Compound; Space group; Case; Theory; Remark; Result; lab value
otherwise H-covered Si(110); -; "band of the torsion of SiH bonded to Si (mixed with the wag of H bonded to two Si; one mode per cell) at the reacting site after the step Si2H5* → SiH* + SiH4(g) (at two bonded surface atoms (Si-Si2H5 and Si-H)), 1.3 nm² cell"; rev-vdW-DF2; "the product may have lower forms; less sure, as it couples to atoms that were held"; harmonic normal-mode frequency 432 cm-1; -
CuAu-type MgIn; -; -; DFT (r2SCAN); -; "length of lattice vector a 3.2201 angstrom; length of lattice vector c 4.3762 angstrom"; a = 3.25, c = 4.39 Å (NaBi type)
a free-standing (100) film of 2 cation layers cut from monoclinic (P21/c) Hf0.5Zr0.5O2; -; Hf and Zr in alternate planes, bare; LDA on r2SCAN+rVV10 geometries; not checked against measurements; "surface energy γ (mean of both faces) 1.79 J m-2; energy measured from that of the bulk P21/c monoclinic structure 1529.3 meV per cation; magnitude of the vacuum-level step across the film 0.00 eV"; -
adsorbed CH3OH on Rh(111); -; -; r2SCAN+rVV10//rev-vdW-DF2; "the same calculation in rev-vdW-DF2 missed its lab check on binding energies; the slab's lower magnetic state isn't used"; "harmonic-oscillator adsorption free energy at 10 Pa, 200 °C 0.35 eV; harmonic-oscillator adsorption free energy at 10 Pa, 300 °C 0.58 eV; harmonic-oscillator adsorption free energy at 10 Pa, 400 °C 0.81 eV"; -
Si36F8O68 model of FSG (SiOF) containing 7 atom % F; -; one Cl2 molecule; r2SCAN+rVV10; "not checked against measurements; the glass is a bond-switching model"; "median percolation barrier for permeation through 5 glass cells, each measured from the free gas 0.90 eV; ZPE-corrected permeation barrier (highest point on the lowest-barrier path through the glass, relative to the free gas, median of 5 cells) 0.94 eV; median migration energy E_m of 5 model cells (deepest site to the peak of the lowest-barrier path across the glass) 1.39 eV; ZPE-corrected diffusion barrier (highest point on the lowest-barrier path through the glass, relative to the most stable site, median of 5 cells) 1.41 eV"; -
a-InGaZnO4 (cooling rate 270 K/ps); -; O atom (bonded to 2 In and 2 Ga at 1.92 to 2.18 Å), melt-quench model no. 4, without defects; LAK on r2SCAN geometries; "such values missed their lab check; a learned potential made the glass"; ¹⁷O QCC (C_Q) 1.24 MHz; -
gaseous GaCl2(OPh); -; name: dichloro(phenoxo)gallium; PBE0-D3(BJ)//ωB97X-D3(BJ); not checked against measurements; "vertical ionization potential 8.60 eV; adiabatic IE 8.11 eV; vertical electron affinity 0.44 eV; EA_ad 1.93 eV; first VDE of the corresponding monoanion 3.46 eV"; -
alpha-quartz SiO2; P3_221; pair made of fluorine at an interstitial site and nitrogen substituting for oxygen (F_i–N_O), charge 0, atom: Si with 3 O at 1.61 Å and 1 N at 1.71 Å, 1.7 Å from the defect; DFT (r2SCAN); -; "Si Bader charge q (ground state) 3.20 e; Δq_Bader(Si) relative to the pristine bulk -0.03 e"; -